NaLi2BiBr6 in R3
functional: DFT (r2SCAN)
hole effective mass mh* harmonically averaged over directions: 1.773 m_0

Rb₂Cu₂OSe in Amm2
functional: DFT (r2SCAN)
remark: doubtful
hole effective mass mh* harmonically averaged over directions: 0.621 m_0

ordered Cd₀.₂Zn₀.₈S in R3m
functional: DFT-LDA
hole effective mass mh* harmonically averaged over directions: 0.446 m_0

RbAgI2O6 in Pm
functional: DFT (r2SCAN)
hole effective mass mh* harmonically averaged over directions: 0.650 m_0

barium scandium silver oxide (Ba₂ScAgO₄) in P4/mmm
functional: SCAN+rVV10
hole effective mass mh* harmonically averaged over directions: 0.894 m_0

calcium indium oxide (Ca₂In₂O₅) in I-42m
functional: DFT (r2SCAN)
hole effective mass mh* harmonically averaged over directions: 1.706 m_0

ordered Sn₀.₂₅Ge₀.₇₅S₂ in C2/m
functional: r²SCAN+D3(BJ)-ATM+SOC
remark: doubtful
hole effective mass mh* harmonically averaged over directions: 0.622 m_0

rubidium platinum selenide (Rb₂Pt₃Se₄) in Fmmm
functional: DFT (r2SCAN)
hole effective mass mh* harmonically averaged over directions: 0.748 m_0